DFT results

Q: What does r²SCAN+D3(BJ)-ATM give for KIrTe2 (space group P-3m1)?
A: The ΔE_f is -0.66 eV/atom.

Q: What does HSE06 give for rhombohedral ordered Mg₀.₂Zn₀.₈Se₀.₂Te₀.₈ (space group R3m, rhombohedral)?
A: The ΔE_f is -0.72 eV/atom.